First-principles data

Crystal & Space group & System & Theory & Longitudinal modulus, as AMSET was given it [GPa] \\
\hline
CdAl4Sb4S & I-4, no. 82 & temperature: 600, bands: hse06, carriers: holes, doping: 19 & strained cells' stresses (r²SCAN+rVV10) & 94 \\
CdBe2Se3 & Cmc21, no. 36 & temperature: 600, bands: hse06, carriers: holes, doping: 19 & strained cells' stresses (r²SCAN+rVV10) & 119 \\
MgCdGe2P4 & I-4, no. 82 & temperature: 600, carriers: electrons, doping: 19 & strained cells' stresses (r²SCAN+rVV10) & 124 \\
Cd2Sn2AsP3 & C2, no. 5 & - & strained cells' stresses (r²SCAN+rVV10) & 104 \\
In2Te2Se & Cc & - & strained cells' stresses (r²SCAN+rVV10) & 41 \\
OsSbTe & P21/c, no. 14 & temperature: 300, bands: hse06, carriers: electrons, doping: 19 & strained cells' stresses (r²SCAN+rVV10) & 260 \\
BaZn(CO3)F2 & P63/m, no. 176 & - & strained cells' stresses (r²SCAN) & 117 \\
SnP2Se6 & R3, no. 146 & - & strained cells' stresses (r²SCAN+rVV10) & 42 \\
Y2CSe & P63/mmc & temperature: 600, bands: hse06, carriers: electrons, doping: 19 & strained cells' stresses (r²SCAN) & 200 \\
NaInS2 & R-3m, no. 166 & - & strained cells' stresses (r²SCAN+rVV10) & 102 \\
rutile GeO2 & P42/mnm & - & strained cells' stresses (r²SCAN+rVV10) & 459 \\
BaCu2O2 & I41/amd & - & strained cells' stresses (r²SCAN+U) & 107 \\
InGeSe3 & P-31m, no. 162 & - & strained cells' stresses (r²SCAN+rVV10) & 56 \\
CuZn2InSe4 & I-42m, no. 121 & - & strained cells' stresses (r²SCAN+rVV10) & 101 \\
CaZn2As2 & P-3m1, no. 164 & - & strained cells' stresses (r²SCAN) & 120 \\
BaCuCl3 & Cmcm, no. 63 & temperature: 900, bands: hse06, carriers: electrons, doping: 19 & strained cells' stresses (r²SCAN+rVV10) & 53 \\
Ag2CdSiSeS3 & Cm, no. 8 & - & strained cells' stresses (r²SCAN) & 81 \\
TiGeO4 & Cmmm, no. 65 & - & strained cells' stresses (r²SCAN) & 419 \\
Zn2GeS4 & I-42m & - & strained cells' stresses (r²SCAN) & 84 \\
La3CuSiSe7 & P63 & - & strained cells' stresses (r²SCAN+rVV10) & 101 \\
molybdenum sulfide selenide (MoSeS) & P-3m1, no. 164 & - & strained cells' stresses (r²SCAN+rVV10) & 90 \\
Li2CdGeS4 & Pmn21, no. 31 & temperature: 300, bands: hse06, carriers: holes, doping: 19 & strained cells' stresses (r²SCAN) & 66 \\
CZTS (Cu2ZnSnS4) & Pmn21, no. 31 & temperature: 600, bands: hse06, carriers: holes, doping: 19 & strained cells' stresses (r²SCAN) & 119 \\
ordered Mg0.5Zn0.5Te & P-4m2, no. 115 & - & strained cells' stresses (r²SCAN+rVV10) & 68 \\
ScAlCO & R-3m & temperature: 600, bands: hse06, carriers: electrons, doping: 19 & strained cells' stresses (r²SCAN) & 358 \\
rhombohedral Bi2Te3 & R-3m & temperature: 600, bands: hse06, carriers: holes, doping: 19 & strained cells' stresses (r²SCAN+rVV10) & 54 \\
Ge3TeSe2 & P3m1, no. 156 & - & strained cells' stresses (r²SCAN+rVV10) & 76 \\
Cu2CdSiTe2Se2 & Fmm2, no. 42 & temperature: 600, carriers: electrons, doping: 19 & DFT-r2SCAN & 91 \\
La3SbN2 & P21/m, no. 11 & temperature: 600, bands: hse06, carriers: electrons, doping: 19 & strained cells' stresses (r²SCAN) & 60 \\
Na2SnS3 & Cmc21, no. 36 & - & strained cells' stresses (r²SCAN) & 39 \\
Sc2SeS2 & Immm, no. 71 & - & strained cells' stresses (r²SCAN) & 111 \\
Ca4Bi2O & I4/mmm, no. 139 & - & strained cells' stresses (r²SCAN) & 95 \\